r2SCAN+rVV10 run on tetragonal LiTlHgTe₂ (lithium thallium mercury telluride) (space group I4̄m2, no. 119) (remark: without LO-TO splitting) finished: highest phonon wavenumber at q = 0 (without LO–TO splitting) = 270 cm^-1
r2SCAN run on trigonal NaAlMo₂O₈ (sodium aluminum molybdate) (space group P3̄m1, no. 164) (remark: without LO-TO splitting) finished: highest phonon wavenumber at q = 0 (without LO–TO splitting) = 1012 cm^-1